First-principles data

Formula & System & Functional & Remark & Result \\
\hline
amorphous HfO2 on amorphous In2O3 & O vacancy with added S (charge +2; 2.6 Å into the amorphous HfO2 from the interface; nearest its centre are S at 0.0 Å, O at 1.6 Å and In at 2.7 Å) in a stack & PBEsol on HSE06 geometries & atoms' shifts narrowly missed their lab check; one small model of the interface; includes a wider rearrangement of the stack & defect-induced initial-state O 1s core-level shift for one atom 1.6 Å from the defect center 2.10 eV; defect-induced initial-state In 3d core-level shift for one atom 2.7 Å from the defect center 0.28 eV; initial-state Hf 4f BE shift due to the defect for the atom with the lower of 2 distinct values 2.7 Å from its center 0.00 eV; defect-induced ΔE$_B$(Hf 4f) (initial state, one atom 2.7 Å from the defect center, higher of 2 distinct values there) 0.11 eV; defect-induced initial-state O 1s core-level shift for one atom 2.7 Å from the defect center -0.39 eV; initial-state O 1s BE shift due to the defect for the atom with the lower of 2 distinct values 2.9 Å from its center -0.07 eV \\
amorphous HfO2 on amorphous In3GaZn2O8 & interstitial O (charge -2; 2.7 Å into the amorphous HfO2 from the interface; nearest its centre are O at 0.0 Å, Hf at 2.1 Å and Hf at 2.1 Å) in a stack & PBEsol on HSE06 geometries & atoms' shifts narrowly missed their lab check; one small model of the interface; includes a wider rearrangement of the stack; atoms move off their sites & defect-induced initial-state O 1s core-level shift for one atom 2.9 Å from the defect center -0.22 eV; initial-state O 1s BE shift due to the defect for the atom with the lower of 2 distinct values 3.0 Å from its center -0.45 eV; defect-induced ΔE$_B$(O 1s) (initial state, one atom 3.0 Å from the defect center, higher of 2 distinct values there) -0.20 eV; defect-induced initial-state Hf 4f core-level shift for one atom 3.2 Å from the defect center -0.49 eV; defect-induced initial-state O 1s core-level shift for one atom 3.3 Å from the defect center -0.21 eV; defect-induced initial-state O 1s core-level shift for one atom 3.5 Å from the defect center -0.27 eV \\
a-Al$_2$O$_3$-coated a-InGaZn$_4$O$_7$ & Zn on Al's site (charge -1; 2.1 Å into the amorphous Al2O3 from the interface; nearest its centre are Zn at 0.0 Å, O at 1.9 Å and O at 1.9 Å) in a stack & PBEsol on HSE06 geometries & atoms' shifts narrowly missed their lab check; one small model of the interface & initial-state O 1s core-electron binding energy shift (ΔCEBE) induced by the defect on one atom lying 1.9 Å from its centre, the 3rd of 3 classes at that radius from highest to lowest value -0.83 eV; initial-state contribution to the defect-induced O 1s binding-energy shift ΔE$_B$ of an individual atom 1.9 Å from the defect center (algebraically 2nd highest of 3 distinct shifts at that distance) -0.60 eV; initial-state contribution to the defect-induced O 1s binding-energy shift ΔE$_B$ of an individual atom 1.9 Å from the defect center (algebraically largest of 3 distinct shifts at that distance) -0.43 eV; defect-induced initial-state O 1s core-level shift for one atom 2.1 Å from the defect center -0.61 eV; defect-induced initial-state O 1s core-level shift for one atom 2.6 Å from the defect center -0.62 eV; initial-state Al 2p BE shift due to the defect for the atom with the lower of 2 distinct values 2.9 Å from its center -0.64 eV \\
monoclinic HfO$_2$(010) sandwiched between Mo(110) electrodes with 5.6 additional O atoms/nm² & H on O's site (1.8 Å into the monoclinic HfO2(010) from the electrode's outer plane; nearest its centre are H at 0.0 Å, Mo at 1.8 Å and Hf at 2.1 Å) in a stack & PBEsol on r2SCAN geometries & atoms' shifts narrowly missed their lab check; one small model of the interface & initial-state O 1s BE shift due to the defect for the atom with the lower of 2 distinct values 3.0 Å from its center 0.03 eV; defect-induced ΔE$_B$(O 1s) (initial state, one atom 3.0 Å from the defect center, higher of 2 distinct values there) 0.15 eV; defect-induced initial-state Mo 3d core-level shift for one atom 3.0 Å from the defect center -0.01 eV; defect-induced initial-state Mo 3d core-level shift for one atom 3.1 Å from the defect center 0.03 eV; defect-induced initial-state O 1s core-level shift for one atom 3.3 Å from the defect center 0.04 eV; initial-state contribution to the defect-induced Mo 3d binding-energy shift ΔE$_B$, averaged over 2 atoms at a distance of 3.5 Å from the defect center -0.04 eV \\
a-HfO$_2$-coated a-InGa$_3$Zn$_2$O$_8$ & O vacancy with added 2 F (charge 0; 2.4 Å into the amorphous InGa3Zn2O8 from the interface; nearest its centre are F at 1.0 Å, F at 1.4 Å and Ga at 1.6 Å) in a stack & PBEsol on HSE06 geometries & atoms' shifts narrowly missed their lab check; one small model of the interface & O 1s initial-state CLS induced by the defect, mean over 2 atoms at a distance of 2.9 Å from the defect centre, 2nd highest in value among 3 atom classes at that distance 0.01 eV; initial-state contribution to the defect-induced O 1s binding-energy shift ΔE$_B$ of an individual atom 2.9 Å from the defect center (algebraically largest of 3 distinct shifts at that distance) 0.15 eV; defect-induced initial-state Ga 2p core-level shift for one atom 3.0 Å from the defect center -0.18 eV; defect-induced initial-state Zn 2p core-level shift for one atom 3.3 Å from the defect center 0.18 eV; defect-induced initial-state O 1s core-level shift for one atom 3.4 Å from the defect center -0.01 eV; defect-induced initial-state Zn 2p core-level shift for one atom 3.4 Å from the defect center 0.06 eV \\
a-HfO$_2$-coated a-SiO$_2$ & interstitial H (charge +1; 4.0 Å into the amorphous HfO2 from the interface; nearest its centre are H at 0.0 Å, O at 1.0 Å and O at 2.0 Å) in a stack & PBEsol on HSE06 geometries & atoms' shifts narrowly missed their lab check; one small model of the interface; includes a wider rearrangement of the stack & defect-induced initial-state O 1s core-level shift for one atom 1.0 Å from the defect center 1.47 eV; defect-induced initial-state O 1s core-level shift for one atom 2.0 Å from the defect center 0.37 eV; defect-induced initial-state O 1s core-level shift for one atom 2.5 Å from the defect center -0.04 eV; initial-state O 1s BE shift due to the defect for the atom with the lower of 2 distinct values 2.7 Å from its center 0.09 eV; defect-induced ΔE$_B$(O 1s) (initial state, one atom 2.7 Å from the defect center, higher of 2 distinct values there) 0.23 eV; defect-induced initial-state Hf 4f core-level shift for one atom 2.7 Å from the defect center 0.40 eV \\
orthorhombic-phase (100) Hf$_{0.5}$Zr$_{0.5}$O$_2$ on top of a-SiO$_2$ & O vacancy with 2 Al in place of Hf and Zr beside it (charge 0; 1.1 Å into the orthorhombic Hf0.5Zr0.5O2 from the interface; nearest its centre are O at 1.7 Å, Al at 2.1 Å and O at 2.1 Å) in a stack & PBEsol on HSE06 geometries & atoms' shifts narrowly missed their lab check; one small model of the interface; the alloy is an ordered stand-in & defect-induced initial-state O 1s core-level shift for one atom 1.7 Å from the defect center -0.20 eV; defect-induced initial-state O 1s core-level shift for one atom 2.1 Å from the defect center -0.18 eV; defect-induced initial-state O 1s core-level shift for one atom 2.5 Å from the defect center -0.11 eV; defect-induced initial-state O 1s core-level shift for one atom 2.6 Å from the defect center -0.30 eV; defect-induced initial-state O 1s core-level shift for one atom 2.7 Å from the defect center -0.06 eV; defect-induced initial-state O 1s core-level shift for one atom 3.1 Å from the defect center -0.18 eV \\
a-Al$_2$O$_3$-coated a-InGaZnO$_4$ & O vacancy (charge 0; 0.2 Å into the amorphous InGaZnO4 from the interface; nearest its centre are Ga at 1.5 Å, Zn at 1.6 Å and Al at 2.2 Å) in a stack & PBEsol on HSE06 geometries & atoms' shifts narrowly missed their lab check; one small model of the interface & defect-induced initial-state O 1s core-level shift for one atom 3.2 Å from the defect center -0.46 eV; initial-state O 1s BE shift due to the defect for the atom with the lower of 2 distinct values 3.4 Å from its center -0.09 eV; defect-induced ΔE$_B$(O 1s) (initial state, one atom 3.4 Å from the defect center, higher of 2 distinct values there) -0.03 eV; defect-induced initial-state Zn 2p core-level shift for one atom 3.6 Å from the defect center 0.11 eV; defect-induced initial-state O 1s core-level shift for one atom 3.8 Å from the defect center 0.32 eV \\
HfO$_2$/SiO$_2$/(110) Si heterostructure & O vacancy (charge 0; 1.0 Å into the amorphous SiO2 from the SiO2/HfO2 interface nearest the channel's upper face; nearest its centre are Si at 1.4 Å, Hf at 2.2 Å and O at 2.5 Å) in a stack & PBEsol on HSE06 geometries & atoms' shifts narrowly missed their lab check; one small model of the interface & defect-induced ΔE$_B$(O 1s) (initial state, one atom 2.6 Å from the defect center, higher of 2 distinct values there) -0.21 eV; defect-induced initial-state O 1s core-level shift for one atom 2.8 Å from the defect center 0.08 eV; initial-state O 1s BE shift due to the defect for the atom with the lower of 2 distinct values 2.9 Å from its center 0.02 eV; defect-induced ΔE$_B$(O 1s) (initial state, one atom 2.9 Å from the defect center, higher of 2 distinct values there) 0.10 eV; defect-induced initial-state O 1s core-level shift for one atom 3.2 Å from the defect center -0.05 eV; defect-induced initial-state O 1s core-level shift for one atom 3.8 Å from the defect center 0.02 eV \\
a-HfO$_2$ on monolayer WS$_2$ & O dangling bond (backed by three Hf) (charge +1; 1.5 Å into the amorphous HfO2 from the interface; nearest its centre are O at 0.0 Å, O at 1.5 Å and Hf at 2.2 Å) in a stack & PBEsol on HSE06+D3(BJ) geometries & atoms' shifts narrowly missed their lab check; one small model of the interface; the defect has rebonded away from its first site & defect-induced ΔE$_B$(O 1s) (initial state, one atom 2.9 Å from the defect center, higher of 2 distinct values there) 0.45 eV; defect-induced initial-state Hf 4f core-level shift for one atom 3.0 Å from the defect center 0.37 eV; defect-induced initial-state S 2p core-level shift for one atom 3.1 Å from the defect center -0.04 eV; defect-induced initial-state O 1s core-level shift for one atom 3.1 Å from the defect center 0.59 eV; defect-induced initial-state O 1s core-level shift for one atom 3.2 Å from the defect center 0.35 eV; defect-induced initial-state Hf 4f core-level shift for one atom 3.4 Å from the defect center 0.52 eV \\
GeO2 on Ge(001) (model 2) & Ge dangling bond (backed by three Ge) (charge 0; spin moment 1 μB; at the interface; nearest its centre are Ge at 0.0 Å, Ge at 2.5 Å and Ge at 2.5 Å) in a stack & PBEsol on HSE06 geometries & atoms' shifts narrowly missed their lab check; one small model of the interface & initial-state O 1s BE shift due to the defect for the atom with the lower of 2 distinct values 3.7 Å from its center -0.11 eV; mean initial-state O 1s core-level shift (CLS) in binding energy due to the defect for 2 atoms at 3.7 Å from its centre (higher in value of 2 inequivalent sets there) 0.01 eV; defect-induced initial-state Ge 2p core-level shift for one atom 3.8 Å from the defect center 0.05 eV; defect-induced initial-state O 1s core-level shift for one atom 3.8 Å from the defect center -0.01 eV; defect-induced initial-state Ge 2p core-level shift for one atom 4.0 Å from the defect center -0.02 eV; initial-state contribution to the defect-induced Ge 2p binding-energy shift ΔE$_B$, averaged over 3 atoms at a distance of 4.1 Å from the defect center -0.02 eV \\